Computed values

| Formula | Space group | System | Method | Result |
|---|---|---|---|---|
| Ge3Si3C4 | Imm2 | In substituting for Ge (site 1 of 3), 1 in 15 | HSE06 hybrid DFT | density of states N(E) averaged over approximately E_F ± 0.4 eV 0.083 states/eV per atom |
| Pt7Ni2 | P-31m, no. 162 | - | DFT (PBEsol) | V/N 14.2 Å³ per atom |